Simulation summary

Task: estimate the r²SCAN result for iridium interstitial in hydrogenated SiCN glass, 21 at.% hydrogen (charge state +3, ground-state site in each structural model, averaged over models) (remark: this method missed its lab check; the glass is a bond-switching model; the guest binds to a flaw of the glass in some cells).
Answer: distance between Ir and the closest atom 1.60 Å

Task: estimate the r²SCAN result for an added Ir atom in a-MgAl2O4 (charge state 0, ground-state site in each structural model, averaged over models) (remark: this method missed its lab check; a learned potential made the glass).
Answer: distance between Ir and the closest atom 2.03 Å